Calculated properties

Calculations on a perfect crystal of fcc Cu (pulled normal to (22-1) at 0 K with the lateral lattice held and no shear, in its smallest cell, which allows no slip, tension positive) with RPBE yield a normal stress σ at a strain of 0% of 0.0 GPa, a normal stress σ at a strain of 3% of 5.1 GPa, a normal stress σ at a strain of 6% of 9.1 GPa, a normal stress σ at a strain of 9% of 12.3 GPa, a normal stress σ at a strain of 12% of 14.6 GPa and a normal stress σ at a strain of 15% of 16.0 GPa.